{"formula": "monoclinic Co7Nb2", "sg": "C2/m", "xc": "DFT (r2SCAN)", "remark": "doubtful", "V/N [Å³/atom]": 12.3}
{"formula": "LaGeTe3", "sg": "P-31m", "case": "on the lattice of LaSiTe3", "xc": "r2SCAN+D3(BJ)", "computed energy band gap [eV]": 0.94}